Simulation summary

monoclinic La3NOS2 (#12) / DFT (r2SCAN) / length of lattice vector a 15.87 Å / b lattice parameter 4.091 Å / lattice parameter c 10.06 Å / density ρ 5.241 g/cc / mean nearest-neighbour (NN) spacing 2.508 Å / interaxial angle β in the conventional cell 97.64 deg
hexagonal YAl2 (#191) / DFT (PBEsol) / length of lattice vector a 4.518 Å / lattice parameter c 3.477 Å / density ρ 3.860 g/cc / mean nearest-neighbour (NN) spacing 2.784 Å [experiment: YAl2 (Fd-3m): density = 3.933 g/cm³ (X-ray density)]
trigonal HfTi4S4Se6 (#156), under uniaxial strain of -2.4% in the [1-100] direction / r2SCAN+D3(BJ) / length of lattice vector a 3.472 Å / lattice parameter c 29.84 Å / density ρ 5.108 g/cc / mean nearest-neighbour (NN) spacing 2.491 Å / shortest Se nearest-neighbour distance 2.525 Å / maximum first-shell Se–neighbour separation r_max 2.623 Å
orthorhombic RuRhPtAl3 (#38), ε_biax = -3% in the (001) plane / DFT (r2SCAN) / length of lattice vector a 2.992 Å / b lattice parameter 4.053 Å / lattice parameter c 12.87 Å / density ρ 10.21 g/cc / mean nearest-neighbour (NN) spacing 2.521 Å / shortest Rh nearest-neighbour distance 2.523 Å